Simulation summary

According to PBEsol, the neutral nitrogen vacancy (next to 1 Mg) in Mg1 N4 Sr4 Zn1 in Cmmm (30-atom supercell) has a computed largest energy gap near the Fermi level of 0.668 eV and a computed energy gap between occupied and unoccupied states of 0.000 eV. At the PBE level, B11 TiCu(100) (4.7-Å-thick slab) shows a N(E) within ~0.2 eV of EF of 1.163 states/eV per atom. At the PBE level, bismuth at the cadmium position (site 2 of 3) in Cd5 Se6 Zn1 in R3 (1 out of 10) (remark: doubtful: the moment doesn't fit the electron count, so bands are partly filled on this k-mesh) shows a net spin magnetic moment per cell of 0.784 μB and a maximum local spin moment of 0.242 μB. At the WC level, Nb1 S8 Ta1 in P422 shows an atomic volume of 18 Å3/atom. According to PBE, Al1 B1 Ga1 In1 Sb4 in Cm has an atomic volume of 28 Å3/atom. At the PBE level, carbon at the oxygen position (next to 3 Mn) in Bi1 Mn3 O8 in R3̄m (1 out of 16) (remark: doubtful: the moment doesn't fit the electron count, so bands are partly filled on this k-mesh) shows a net spin magnetic moment per cell of 14.24 μB and a maximum local spin moment of 2.662 μB. At the PBEsol level, a (101̄0)-oriented slab of strontium (approximately 7 Å thick, with La on the outermost Sr sites) shows a N(E) within ~0.2 eV of EF of 2.639 states/eV per atom. At the PBE+D3(BJ) level, bismuth at the tungsten position (next to 3 S and 3 Se) in S3 Se1 W2 in P3m1 (1 out of 8) shows a cell parameter a of 3.277 Å, a c of 12.20 Å, a mean distance between the dopant and its 6 nearest neighbours of 2.690 Å and a volume change per atom of 5.115 %.